Computed values

[r2SCAN+rVV10] Hf2CuBi2 [I4/mmm, No. 139] (remark: the magnetic order is undecided): net magnetization = 0.0 Bohr magnetons per atom